First-principles data

Compound & Symmetry & Method & Result \\
\hline
monoclinic RhCrCs$_2$S$_4$ & C2/c, monoclinic & hybrid DFT (HSE06) & calculated band gap E$_g$ 0.97 eV \\
Rb3PCl6 & P21/c & r2SCAN+rVV10 & mean atoms-in-molecules (AIM) basin volume for Rb 28.2 Å^3; mean atoms-in-molecules (AIM) basin volume for P 12.4 Å^3; mean atoms-in-molecules (AIM) basin volume for Cl 33.9 Å^3 \\
triclinic SmNaCl$_4$ & P$\bar{1}$, triclinic & r2SCAN+rVV10 & electric field gradient V$_{zz}$ at Na -0.23 ×10²¹ V/m²; EFG asymmetry (Na) 0.66; Na quadrupolar coupling magnitude 0.579 MHz; highest Na NQR frequency 0.309 MHz \\
cubic InEu$_3$O & Pm$\bar{3}$m, cubic & r2SCAN+rVV10 & per-atom electron population of the occupied Eu(5d) states 1.4; Eu 5d-band center vs. E$_F$ (occupied states) -2.14 eV; per-atom electron population of the occupied Eu(4f) states 6.8; Eu 4f-band center vs. E$_F$ (occupied states) -0.36 eV; per-atom electron population of the occupied In(5s) states 1.1; In 5s-band center vs. E$_F$ (occupied states) -5.10 eV \\